DFT results

| crystal | system | functional | remark | result |
|---|---|---|---|---|
| H-terminated InN(0001) apart from the reaction site | reaction H2(g) + C2H5* → H* + C2H6(g) (exchange with a surface group; the molecule's H atom bonds to the surface group's C atom, and the rest of the molecule stays on the surface) at a surface In atom, 3/4 ML H, with an H-terminated In neighbour, 1.30 nm² supercell | rev-vdW-DF2//r2SCAN+rVV10 | not checked against measurements | adsorption energy before reaction (negative if bound) -0.13 eV; reaction energy (from the separated reactants to the separated products) -0.17 eV; reaction energy (from the separated reactants to the adsorbed products, before desorption) -0.51 eV; desorption energy of the gaseous product 0.34 eV |
| LiF (100) surface | ligand transfer F* + Zn(acac)2 → acac* + ZnF(acac), which hands acac to a top Li atom (originally bonded to 5 F), lateral cell area of 1.18 nm² | ωB97M-V//r2SCAN+rVV10 | not checked against measurements; crowded by its periodic images | adsorption energy before reaction (negative if bound) -1.20 eV |